formula  space group  case  expt.  functional  result
Li2O  Pnma  -0.75% uniaxial strain along [001]  unstrained Li2O (Fm-3m): band gap = 8.0 eV (single crystal)  HSE  computed band gap 7.61 eV
Ge₂H₆O₂S  Cmcm, orthorhombic  uniaxial [010] strain of -1.5%  -  PET-OMat-S+D3(BJ) (machine-learned potential)  volume 13.7 Å³ per atom